Simulation summary

Ru3Cu2Al5 [P4/mmm] by HSE06 => computed band-gap energy 0.00 eV
AlKTe₂ [I4/mcm] by BEEF-vdW => atomic volume 34.1 A^3/atom
HgZn₂AgMg₂ [C2/m] by WC => atomic volume 17.7 A^3/atom
Zn₂MgSe₃ [Cm] by optB88-vdW => E_f -0.92 eV/atom
Bi₂OS₂ [Cmc2₁] by r2SCAN => cell length a 3.924 Å, lattice parameter b 15.40 Å, unit-cell parameter c 7.518 Å, crystallographic density D_x 7.282 g/cm^3, mean nearest-neighbour (NN) spacing 2.439 Å
RuNb₃ [Fm3̄m] by PBEsol (remark: without LO-TO splitting) => highest Γ-point phonon frequency 235 cm⁻¹
LiBiTi2O6 [P4mm] by HSE06 => computed lowest direct bandgap 4.428 eV
AlGa₃As₂Sb₂ [R3m], ε = +2% along [11̄00], all other strain components zero by MACE-MPA-0 (machine-learned potential) => lowest q = 0 optical phonon frequency ν_opt (minus sign if imaginary) 41.10 cm⁻¹
TlTaF6 [R-3] by TM => E_f -2.91 eV/atom
VS2 [P63mc] by HSE06+D3(BJ) => net spin moment 0.33 μB per atom
Pd₂Nb [Fmmm] by HSE06 => computed band-gap energy 0.00 eV
CdZnSr₂O₂S₂ [Cm] by r2SCAN => E_f -1.97 eV/atom
K3RbCu2Sb2 [Pm] by PBEsol (remark: without LO-TO splitting) => highest Γ-point phonon frequency 247 cm⁻¹
InAuZr [F4̄3m] by HSE06 (remark: doubtful: it includes the strain energy of another functional's geometry) => E_f -0.57 eV/atom
CsNa2InCl6 [R3] by HSE06 => computed lowest direct bandgap 5.106 eV
MgSrO₂ [P3₁21], using the BaMgO₂ cell parameters by r2SCAN => computed lowest direct bandgap 3.502 eV